DFT results

orthorhombic (Pca2_1) Hf0.5Zr0.5O2(001) ferroelectric capacitor with B-terminated TiB2(0001) electrodes at zero bias, tFE = 8 cation layers, ordered alloy, TiB2 (AlB2 type) strained to match the FE, single domain, abrupt electrode/FE interfaces, P = 0 for cubic fluorite
functional: RPBE on r²SCAN+rVV10 geometries
remark: the same calculation in r2SCAN+rVV10 missed its lab check; includes any change in the interface's bonding
ΔΦB for electrons (P away from electrode − P toward electrode): -0.98 eV

short-circuited ZrN(111)/Al0.75Y0.25N(0001)/ZrN(111) capacitor with a wurtzite film and Zr-terminated electrodes, 8-cation-layer film, minority cations ordered in zigzag chains, NaCl-type ZrN electrodes strained to the film's lattice, monodomain, sharp interfaces
functional: PBEsol on r²SCAN+rVV10 geometries
remark: the same calculation in r2SCAN+rVV10 missed its lab check; carriers spilled into the film in r2SCAN+rVV10, so barriers and fields reflect a pinned band edge, not the interface; includes any change in the interface's bonding
ΔΦB for electrons (P away from electrode − P toward electrode): -1.54 eV

a shorted capacitor of polar (Pca21) Hf0.5Zr0.5O2 (111) between Rh(111) electrodes, 6 cation planes thick, ordered alloy, fcc Rh strained to fit the film, abrupt single-domain model, polarization counted from cubic fluorite, with 1/2 O removed and 1/2 N added for each outermost cation at its top interface, at the bottom electrode
functional: LDA on r²SCAN+rVV10 geometries
remark: the same calculation in r2SCAN+rVV10 missed its lab check; includes any change in the interface's bonding
ΔΦB for electrons (P away from electrode − P toward electrode): -0.16 eV

short-circuited Mo(110)/HfO2(001)/Mo(110) capacitor with a polar Pca2_1 film, 8 cation planes thick, bcc Mo strained to fit the film, abrupt single-domain model, polarization counted from cubic fluorite, with 1/2 H added for each outermost cation at its top interface, at the bottom electrode
functional: r²SCAN+rVV10
remark: this method missed its lab check; includes any change in the interface's bonding
ΔΦB for electrons (P away from electrode − P toward electrode): -0.44 eV
λ_eff: -0.033 Å

short-circuited Mo(110)/Hf0.5Zr0.5O2(001)/Mo(110) capacitor with a polar Pca2_1 film, 8 cation planes thick, ordered alloy, bcc Mo strained to fit the film, abrupt single-domain model, polarization counted from cubic fluorite, with 1 O added for each outermost cation at its top interface, at the top electrode
functional: PBEsol with a finer k-mesh on r²SCAN+rVV10 geometries
remark: the same calculation in r2SCAN+rVV10 missed its lab check; includes any change in the interface's bonding
ΔΦB for electrons (P away from electrode − P toward electrode): 0.21 eV

short-circuited TiN(111)/AlN(0001)/TiN(111) capacitor with a wurtzite film and Ti-terminated electrodes, 8 cation planes thick, rock-salt TiN strained to fit the film, abrupt single-domain model, with 1/3 N added for each outermost cation at its top interface, at the bottom electrode
functional: TASK on r²SCAN+rVV10 geometries
remark: the same calculation in r2SCAN+rVV10 missed its lab check; includes any change in the interface's bonding
ΔΦB for electrons (P away from electrode − P toward electrode): -0.55 eV

shorted capacitor of wurtzite AlN (0001) on Pt(111) and under Ti-ended TiN(111), 8 cation planes thick, fcc Pt and rock-salt TiN strained to fit the film, abrupt single-domain model, at the bottom electrode
functional: PBEsol with a finer k-mesh on r²SCAN+rVV10 geometries
remark: the same calculation in r2SCAN+rVV10 missed its lab check; an electrode reconstructed; includes any change in the interface's bonding
ΔΦB for electrons (P away from electrode − P toward electrode): -0.05 eV

a shorted capacitor of wurtzite Al0.67Sc0.33N (0001) on Ti-ended TiN(111) and under W(110), 8 cation planes thick, ordered alloy with zigzag chains of the rarer cation, rock-salt TiN and bcc W strained to fit the film, abrupt single-domain model, at the top electrode
functional: r²SCAN+rVV10
remark: this method missed its lab check; the bottom electrode is strained by up to 5.6%; includes any change in the interface's bonding
ΔΦB for electrons (P away from electrode − P toward electrode): -0.46 eV
λ_eff: -0.018 Å

shorted MIM capacitor with a wurtzite Al0.67Sc0.33N(0001) dielectric and W(110) electrodes, 8 cation planes thick, ordered alloy with zigzag chains of the rarer cation, bcc W strained to fit the film, abrupt single-domain model, with 2/3 N added for each outermost cation at its top interface, at the top electrode
functional: RPBE on r²SCAN+rVV10 geometries
remark: the same calculation in r2SCAN+rVV10 missed its lab check; an electrode reconstructed; includes any change in the interface's bonding
ΔΦB for electrons (P away from electrode − P toward electrode): -0.11 eV

RuAl(110)/FE-Hf0.5Zr0.5O2(001) (Pca2_1)/RuAl(110) junction at zero bias (short circuit), 8 cation planes thick, ordered alloy, CsCl-type RuAl strained to fit the film, abrupt single-domain model, polarization counted from cubic fluorite, with 1/2 F added for each outermost cation at its top interface, at the bottom electrode
functional: PBEsol with a finer k-mesh on r²SCAN+rVV10 geometries
remark: the same calculation in r2SCAN+rVV10 missed its lab check; includes any change in the interface's bonding
ΔΦB for electrons (P away from electrode − P toward electrode): -0.03 eV

wurtzite Zn0.67Mg0.33O(0001) sandwiched between short-circuited B-terminated ZrB2(0001) electrodes, abrupt-interface single-domain slab with 8 cation planes, minority cations forming ordered zigzag chains, film lattice imposed in plane on AlB2-type ZrB2
functional: PBEsol on r²SCAN+rVV10 geometries
remark: the same calculation in r2SCAN+rVV10 missed its lab check; carriers spilled into the film in r2SCAN+rVV10, so barriers and fields reflect a pinned band edge, not the interface; includes any change in the interface's bonding
ΔΦB for electrons (P away from electrode − P toward electrode): -1.94 eV

short-circuited Pt/o-Hf0.5Zr0.5O2/Pt heterostructure (polar Pca2_1 phase, all layers (111)-oriented), 6 cation planes thick, ordered alloy, fcc Pt strained to fit the film, abrupt single-domain model, polarization counted from cubic fluorite, with Si in place of all the outermost cations at its top interface, at the bottom electrode
functional: TASK on r²SCAN+rVV10 geometries
remark: the same calculation in r2SCAN+rVV10 missed its lab check; an electrode reconstructed; rough, as the potential in the film isn't linear; includes any change in the interface's bonding
ΔΦB for electrons (P away from electrode − P toward electrode): -0.28 eV

a shorted capacitor of tetragonal (P4mm) PbTiO3 (001) between Ru-ended RuAl(001) electrodes, 16 cation planes thick, ending in TiO2 below and PbO above, CsCl-type RuAl strained to fit the film, abrupt single-domain model, at the bottom electrode
functional: PBEsol with a finer k-mesh on r²SCAN+rVV10 geometries
remark: the same calculation in r2SCAN+rVV10 missed its lab check; the electrode is strained by up to 8.0%; carriers spilled into the film in r2SCAN+rVV10, so barriers and fields reflect a pinned band edge, not the interface; includes any change in the interface's bonding
ΔΦB for electrons (P away from electrode − P toward electrode): 0.75 eV

orthorhombic (Pca2_1) Hf0.5Zr0.5O2(001) ferroelectric capacitor with O-terminated RuO2(100) electrodes at zero bias, 8 cation planes thick, ordered alloy, rutile RuO2 strained to fit the film, abrupt single-domain model, polarization counted from cubic fluorite, with 1/2 O removed and 1/2 N added for each outermost cation at its top interface, at the bottom electrode
functional: TASK on r²SCAN+rVV10 geometries
remark: the same calculation in r2SCAN+rVV10 missed its lab check; an electrode reconstructed; sensitive to spin; includes any change in the interface's bonding
ΔΦB for electrons (P away from electrode − P toward electrode): 2.03 eV

slab of Pca2_1 HfO2(001) in contact on both sides with the Si face of short-circuited MoSi2(001) electrodes, 8 cation planes thick, tetragonal MoSi2 strained to fit the film, abrupt single-domain model, polarization counted from cubic fluorite
functional: TASK on r²SCAN+rVV10 geometries
remark: the same calculation in r2SCAN+rVV10 missed its lab check; includes any change in the interface's bonding
ΔΦB for electrons (P away from electrode − P toward electrode): -1.05 eV

short-circuited Hf(0001)/HfO2(001)/Hf(0001) capacitor with a polar Pca2_1 film, 8 cation layers thick, hcp Hf strained to match the film, abrupt interfaces, single domain, polarization relative to cubic fluorite
functional: PBEsol on r²SCAN+rVV10 geometries
remark: the same calculation in r2SCAN+rVV10 missed its lab check; the electrode is strained by up to 5.6%; includes any change in the interface's bonding
ΔΦB for electrons (P away from electrode − P toward electrode): -0.60 eV

orthorhombic (Pca2_1) ZrO2(001) ferroelectric capacitor with C-terminated TaC(111) electrodes at zero bias, 8 cation layers, rock-salt TaC strained to match the film, abrupt interfaces, single domain, polarization referenced to cubic fluorite
functional: PBEsol on r²SCAN+rVV10 geometries
remark: the same calculation in r2SCAN+rVV10 missed its lab check; an electrode reconstructed; includes any change in the interface's bonding
ΔΦB for electrons (P away from electrode − P toward electrode): -0.36 eV

slab of Pca2_1 Hf0.5Zr0.5O2(001) in contact on both sides with the Si face of short-circuited WSi2(001) electrodes, 8 cation planes thick, ordered alloy, tetragonal WSi2 strained to fit the film, abrupt single-domain model, polarization counted from cubic fluorite
functional: PBEsol on r²SCAN+rVV10 geometries
remark: the same calculation in r2SCAN+rVV10 missed its lab check; includes any change in the interface's bonding
ΔΦB for electrons (P away from electrode − P toward electrode): -0.86 eV

a shorted capacitor of polar (Pca21) Hf0.5Zr0.5O2 (001) on Ti-ended TiN(111) and under Au(111), 8 cation planes thick, ordered alloy, rock-salt TiN and fcc Au strained to fit the film, abrupt single-domain model, polarization counted from cubic fluorite, at the top electrode
functional: RPBE on r²SCAN+rVV10 geometries
remark: the same calculation in r2SCAN+rVV10 missed its lab check; an electrode reconstructed; includes any change in the interface's bonding
ΔΦB for electrons (P away from electrode − P toward electrode): -1.03 eV

short-circuited Ru(0001)/Hf0.5Zr0.5O2(111)/Ru(0001) capacitor with a polar Pca2_1 film, 6 cation planes thick, ordered alloy, hcp Ru strained to fit the film, abrupt single-domain model, polarization counted from cubic fluorite, with Zr in place of all the outermost cations at its top interface, at the top electrode
functional: LDA on r²SCAN+rVV10 geometries
remark: the same calculation in r2SCAN+rVV10 missed its lab check; includes any change in the interface's bonding
ΔΦB for electrons (P away from electrode − P toward electrode): -0.24 eV

orthorhombic (Pca2_1) Hf0.5Zr0.5O2(001) ferroelectric capacitor with Ti-terminated TiN(111) electrodes at zero bias, 8 cation planes thick, ordered alloy, rock-salt TiN strained to fit the film, abrupt single-domain model, polarization counted from cubic fluorite, with 1/6 O removed for each outermost cation at its top interface, at the bottom electrode
functional: PBEsol on r²SCAN+rVV10 geometries
remark: the same calculation in r2SCAN+rVV10 missed its lab check; a band edge is near the Fermi level in r2SCAN+rVV10, so carriers may spill into the film; electrons in the film probably pin an interface's barrier; includes any change in the interface's bonding
ΔΦB for electrons (P away from electrode − P toward electrode): 0.37 eV